Simulation summary

At the r2SCAN level, potassium zirconate [#62] shows a hole mass (harmonic mean over directions) of 2.415 m_e.
At the r2SCAN level, K₃LaI₆ [#225] (remark: doubtful) shows a hole mass (harmonic mean over directions) of 1.421 m_e.
According to rev-vdW-DF2, Mo₂STe₃ [#156] (-1% (0001) biaxial strain) has a hole mass (harmonic mean over directions) of 1.552 m_e, an energy relative to the unstrained cell of 2.845 meV/atom and a mean in-plane stress, positive in tension of -1.853 GPa.
According to r2SCAN, CsAsCl₄ [#65] (remark: doubtful) has a hole mass (harmonic mean over directions) of 1.971 m_e.
According to GLLB-SC, cubic CsSnBr3 [Pm-3m] (+1% biaxial strain in the (110) plane) has a hole mass (harmonic mean over directions) of 0.091 m_e.
At the PBE+D3 level, Sn₂S₃Se [#6] (+3% (100) biaxial strain) shows a hole mass (harmonic mean over directions) of 0.507 m_e.
According to vdW-DF, ScAl₃O₆ [#8] has a hole mass (harmonic mean over directions) of 2.442 m_e.
At the PBEsol level, Mg₄HfN₄ [#215] shows a hole mass (harmonic mean over directions) of 1.215 m_e.